Calculated properties

Task: estimate the r2SCAN on r2SCAN+rVV10 geometries result for the reaction As-Se + H2 → As-H + H-Se of one molecule with one As-Se bond in amorphous As2Se3 (mean over 3 typical bonds) (remark: barely checked against measurements; a learned potential made the glass; probably about 0.2 eV too low, to judge by coupled cluster on molecules; many such bonds gave no path; at some sites the attacked bond doesn't fully break).
Answer: E(TS) − E(free molecule) − E(empty glass) 1.82 eV and barrier to reaction from the molecule's energetically most favourable state beside the bond 1.35 eV

Task: estimate the rev-vdW-DF2 result for Si3H8* → SiH3SiH2* + SiH3* on silicon-terminated tetragonal MoSi2(112) with 8.1 preadsorbed Cl/nm² (1.24 nm² cell) (remark: this method missed its lab check on clean surfaces' barriers; the surface itself rearranges; the layer has a lower arrangement that the search missed; the layer rearranges into a higher form than its reference, and a lower one may exist; may include a further rebuilding of the surface; DFT didn't follow the whole path).
Answer: activation barrier relative to the adsorbed reactant 2.79 eV

Task: estimate the HISS result for fluorine incorporated in place of oxygen in an amorphous oxide of In, Ga and Zn in the atomic ratio 4:2:3 (at an O site originally bonded to Zn at 1.94 Å, In at 2.12 Å, In at 2.24 Å, In at 2.28 Å) (remark: a learned potential made the glass; not checked against measurements; one site in one model).
Answer: Fermi level, counted upwards from the conduction band minimum, at which the ion takes two electrons and parts into a neutral O vacancy and a distant ion (charge +1) 0.24 eV

Task: estimate the RPBE on rescaled r2SCAN geometries result for fluorine diffusing interstitially in ZrSi2 (space group Cmcm) (remark: not checked against measurements).
Answer: migration barrier for 3D diffusion without ZPE correction 1.29 eV and energy barrier to diffusion in 3D with zero-point vibrational energy from r2SCAN 1.27 eV

Q: What does r2SCAN on HSE06 geometries give for Se on O's site in monoclinic HfO2 (space group P21/c) (charge +1, spin 1/2, on the O site with 3 Hf at a mean 2.08 Å, about C1 symmetry, nucleus: O with 3 Hf at 2.05 to 2.25 Å, 2.44 Å from the atom with the most spin) (remark: this charge is never the stable one)?
A: The ¹⁷O quadrupole coupling constant is -1.87 MHz and the site spin magnetisation (Voronoi-cell integration) is 0.208 electrons.

Task: estimate the r2SCAN+rVV10 result for the band of the Al-O stretch of OH bonded to Al, Ga and In (mixed with the Ga-O stretch of O bonded to Al, Ga and In; 2 modes per cell) at the reacting site after the step O-H* + O-AlMe2* → (O)2AlMe* + CH4 (earlier: AlMe3 monomer binds at O-H and loses Me as CH4) on a-InGaZnO4 terminated by OH at an areal density of 6.9 nm⁻² (1.2 nm² cell) (remark: such values missed their lab check in r2SCAN+rVV10; one small patch, and a learned potential made the glass; noisy force constants; the product may have lower forms).
Answer: harmonic frequency ω of the band's lowest-frequency mode 591 1/cm and highest harmonic frequency in the band 605 1/cm

Task: estimate the HISS + transition-state theory with a kT/h prefactor result for an O vacancy defect near the polar-face SiO2/4H-SiC interface, model no. 3 (0.6 Å into the amorphous SiO2 from interface 2, the C face, (000-1), of 4H-SiC against SiO2, total charge 0, reaction: Si-C + HF → Si-F + H-C) (remark: one path at one site in one model; an end point may not be fully relaxed; may include a change elsewhere in the stack; not checked against measurements).
Answer: order of magnitude, log10(k/s⁻¹), of the forward rate with zero-point vibrational energy correction at 125 °C -19.7, order of magnitude, log10(k/s⁻¹), of the forward rate with zero-point vibrational energy correction at 400 °C -6.2, log10 k_r (s⁻¹, ZPE-corrected, T = 125 °C) -30.7 and log10 k_r (s⁻¹, ZPE-corrected, T = 400 °C) -12.6

Task: estimate the harmonic transition-state theory on rev-vdW-DF2 result for the reaction Ru(cymene)(chd)* → Ru(cymene)* + chd* on Ru(0001) precovered with 5.0 O per nm² (1.59 nm² cell, chd: 1,3-cyclohexadiene, cymene: p-cymene) (remark: this method missed its lab check on clean surfaces' barriers; the barrier may be too high, as the path starts above the reactants' lowest state; the path may rise further; only an estimate, as no saddle converged; may be too fast, as any rise to the separated fragments isn't counted).
Answer: log10 of the forward rate coefficient in s⁻¹ at 200 °C -0.3, log10 of the forward rate coefficient in s⁻¹ at 300 °C 2.1 and log10 of the forward rate coefficient in s⁻¹ at 400 °C 3.7